DFT results

Calculations on a neutral H interstitial in HfIrCu4 (space group F-43m) (24-atom cell) with hybrid DFT (HSE06) yield a density of states N(E) averaged over approximately EF ± 0.4 eV of 0.440 states/eV per atom.

With hybrid DFT (HSE06), we obtain for Ti10Si7 (space group P-31m) a density of states N(E) averaged over approximately EF ± 0.4 eV of 0.483 states/eV per atom.

With DFT (PBEsol), we obtain for Bi(Ti) in B2 CoTi (1 in 16) a density of states N(E) averaged over approximately EF ± 0.4 eV of 1.130 states/eV per atom, a spin polarisation near the Fermi level of 6.52 %, a net spin magnetisation per cell of 11.19 μB and a maximum atom-resolved spin moment of 0.856 μB.

Calculations on La5Pb2O12 (space group C2/m) with DFT (r2SCAN) yield a density of states N(E) averaged over approximately EF ± 0.4 eV of 0.961 states/eV per atom, a G_VRH of 43.99 GPa, a Hill-averaged Young's modulus of 118.0 GPa, a ν_VRH of 0.341, a longitudinal acoustic velocity (polycrystalline average) of 5.136 km/s and a S-wave velocity of the polycrystalline material of 2.525 km/s.

Calculations on Ptᵢ× in Pt₅AlSn intermetallic (space group P4/mmm, no. 123) (28-atom cell) with hybrid DFT (HSE06) yield a density of states N(E) averaged over approximately EF ± 0.4 eV of 0.336 states/eV per atom.

Calculations on Nᵢ× in C₃Mo₄Si (space group Pmm2, no. 25) (32-atom cell) with r2SCAN+SOC yield a density of states N(E) averaged over approximately EF ± 0.4 eV of 0.312 states/eV per atom.

With hybrid DFT (HSE06), we obtain for V(Gd)× in trigonal gadolinium trihydride (24-atom cell) a density of states N(E) averaged over approximately EF ± 0.4 eV of 0.072 states/eV per atom, a net spin magnetisation per cell of 34.31 μB and a maximum atom-resolved spin moment of 6.923 μB.

With DFT (r2SCAN), we obtain for HfZrNb2N4 (space group C2/m) a density of states N(E) averaged over approximately EF ± 0.4 eV of 0.258 states/eV per atom.

Calculations on MnAg₈ intermetallic (space group I4/mmm, no. 139) with BEEF-vdW yield a density of states N(E) averaged over approximately EF ± 0.4 eV of 0.411 states/eV per atom, a spin polarisation near the Fermi level of -35.97 % and a maximum atom-resolved spin moment of 4.042 μB.

Calculations on V(Mn)× in YMn₂Al₅ intermetallic (space group I4/mmm, no. 139) (32-atom cell) with HSE12s yield a density of states N(E) averaged over approximately EF ± 0.4 eV of 0.320 states/eV per atom, a spin polarisation near the Fermi level of -30.47 %, a net spin magnetisation per cell of 25.97 μB and a maximum atom-resolved spin moment of 4.075 μB.

With r2SCAN+D3(BJ), we obtain for As substituting for S in 1T-NbS2 (space group P-3m1) (1 in 18) a density of states N(E) averaged over approximately EF ± 0.4 eV of 0.514 states/eV per atom.

Calculations on Mn(Ru) in Mg₂RuGa intermetallic (space group P6₃/mmc, no. 194) (1 in 8) with DFT (r2SCAN) yield a density of states N(E) averaged over approximately EF ± 0.4 eV of 0.537 states/eV per atom, a spin polarisation near the Fermi level of -2.94 %, a net spin magnetisation per cell of 3.205 μB and a maximum atom-resolved spin moment of 3.893 μB.

Calculations on Mo(Al) in NbRu₂Al intermetallic (space group Fm3̄m, no. 225) (1 in 8) with rMS-RPBEl yield a density of states N(E) averaged over approximately EF ± 0.4 eV of 0.280 states/eV per atom.

Calculations on Ag(Ru) (site 3 of 4) in Ru₇Rh₂Pt intermetallic (space group P6̄m2, no. 187) (14.3% Ag) with DFT (r2SCAN) yield a density of states N(E) averaged over approximately EF ± 0.4 eV of 0.987 states/eV per atom.

With hybrid DFT (HSE06), we obtain for Y(Ba) in Ba₂ZnAl₇ intermetallic (space group P4̄m2, no. 115) (1 in 8) a density of states N(E) averaged over approximately EF ± 0.4 eV of 0.224 states/eV per atom.

Calculations on Pt(Fe) (site 2 of 4) in MnFe₄PdNi₄ intermetallic (space group P4mm, no. 99) (12.5% Pt) with optB88-vdW yield a density of states N(E) averaged over approximately EF ± 0.4 eV of 0.935 states/eV per atom, a spin polarisation near the Fermi level of -32.16 %, a net spin magnetisation per cell of 31.21 μB and a maximum atom-resolved spin moment of 3.165 μB.

With AM05, we obtain for Ca(V) in B2 RuV (space group Pm3̄m, no. 221) (25% Ca) a density of states N(E) averaged over approximately EF ± 0.4 eV of 0.993 states/eV per atom.

Calculations on Oᵢ× in SrAuP (strontium gold phosphide) (space group I4̄m2, no. 119) (30-atom cell) with DFT (PBEsol) yield a density of states N(E) averaged over approximately EF ± 0.4 eV of 0.211 states/eV per atom.

With DFT (PBEsol), we obtain for Al(Sn) (site 1 of 3) in Fe₅Sn₇ intermetallic (space group I4mm, no. 107) (1 in 21) a density of states N(E) averaged over approximately EF ± 0.4 eV of 0.741 states/eV per atom, a spin polarisation near the Fermi level of -42.23 %, a net spin magnetisation per cell of 20.67 μB and a maximum atom-resolved spin moment of 1.906 μB.

With hybrid DFT (HSE06), we obtain for Zr₂Te (zirconium telluride) (space group C2/m, no. 12) a density of states N(E) averaged over approximately EF ± 0.4 eV of 0.542 states/eV per atom.

Calculations on Au substituting for Rh in ZrRhP (space group Pnma) (1 in 8) with DFT (PBEsol) yield a density of states N(E) averaged over approximately EF ± 0.4 eV of 0.405 states/eV per atom.

Calculations on YGa3 (space group Pm-3m) with MS2 (remark: doubtful) yield a density of states N(E) averaged over approximately EF ± 0.4 eV of 0.352 states/eV per atom.

With DFT (PBEsol), we obtain for Ti(Sc) in Sc₂Ir₆B (scandium iridium boride) (space group Fm3̄m, no. 225) (1 in 8) a density of states N(E) averaged over approximately EF ± 0.4 eV of 0.429 states/eV per atom.

Calculations on S(O) (3-fold site) in Y₆BiO₁₂ (yttrium bismuth oxide) (space group R3̄, no. 148) (4.17% S) with DFT (PBEsol) yield a density of states N(E) averaged over approximately EF ± 0.4 eV of 0.009 states/eV per atom.

With HSE12s, we obtain for Zn(Cu) in Hf₄CuP (hafnium copper phosphide) (space group P4/mcc, no. 124) (1 in 4) a density of states N(E) averaged over approximately EF ± 0.4 eV of 0.672 states/eV per atom.

Calculations on Y(Pt) in 1T-platinum diselenide (space group P3̄m1, no. 164) (1 in 9) with rVV10 yield a density of states N(E) averaged over approximately EF ± 0.4 eV of 0.288 states/eV per atom.

Calculations on Ta₆NbN₇ (tantalum niobium nitride) (space group Amm2, no. 38) with HISS yield a density of states N(E) averaged over approximately EF ± 0.4 eV of 0.023 states/eV per atom.

With HSEsol, we obtain for ScPd₅In₂ intermetallic (space group I4/mmm, no. 139) a density of states N(E) averaged over approximately EF ± 0.4 eV of 0.248 states/eV per atom.

Calculations on V(Ti)× in Ti₄Pd₄Zn intermetallic (space group I4/mmm, no. 139) (27-atom cell) with DFT (PBEsol) yield a density of states N(E) averaged over approximately EF ± 0.4 eV of 0.933 states/eV per atom.

With optB88-vdW, we obtain for Ir(Ru)× in TiRuIrSn intermetallic (space group I4̄m2, no. 119) (32-atom cell) a density of states N(E) averaged over approximately EF ± 0.4 eV of 0.380 states/eV per atom.

With HSE06+D3(BJ), we obtain for Cl(Se) (site 1 of 2) in Pt₂S₂Se₄Ti (space group P3̄m1, no. 164) (1 in 16) a density of states N(E) averaged over approximately EF ± 0.4 eV of 0.278 states/eV per atom.

With MS1, we obtain for V(Se)× (next to 3 Cu and 1 Ti) in Cu₆GeSe₈Ti (space group I4̄m2, no. 119) (32-atom cell) a density of states N(E) averaged over approximately EF ± 0.4 eV of 0.427 states/eV per atom.